At the r2SCAN+rVV10 level, ZrNI on HfS2 shows an interlayer binding energy per unit area of 14.50 meV/Å², an interfacial distance of 3.561 Å and an interface dipole Δ of -0.09 eV.
According to r2SCAN+rVV10, monolayer gallium selenide stacked on monolayer hafnium disulfide has an interlayer binding energy per unit area of 13.00 meV/Å², an interfacial distance of 3.489 Å and an interface dipole Δ of -0.059 eV.
At the r2SCAN+rVV10 level, monolayer tungsten sulfoselenide stacked on monolayer phosphorene shows an interlayer binding energy per unit area of 18.59 meV/Å², an interfacial distance of 3.397 Å and an interface dipole Δ of -0.027 eV.
At the r2SCAN+rVV10 level, monolayer gallium selenide stacked on monolayer MoSi2N4 shows an interlayer binding energy per unit area of 15.92 meV/Å², an interfacial distance of 3.428 Å and an interface dipole Δ of 0.106 eV.
At the r2SCAN+rVV10 level, monolayer In2Se3-tet stacked on monolayer hafnium trisulfide shows an interlayer binding energy per unit area of 14.02 meV/Å², an interfacial distance of 3.449 Å and an interface dipole Δ of 0.02 eV.
According to r2SCAN+rVV10, Mo0.5W0.5S2 on MoTeSe has an interlayer binding energy per unit area of 17.60 meV/Å², an interfacial distance of 3.44 Å and an interface dipole Δ of -0.008 eV.
According to r2SCAN+rVV10, monolayer PtSTe stacked on monolayer platinum disulfide has an interlayer binding energy per unit area of 15.33 meV/Å², an interfacial distance of 3.547 Å and an interface dipole Δ of -0.317 eV.
According to r2SCAN+rVV10, monolayer Mo0.25W0.75S2 stacked on monolayer tungsten disulfide has an interlayer binding energy per unit area of 17.97 meV/Å², an interfacial distance of 3.413 Å and an interface dipole Δ of 0.014 eV.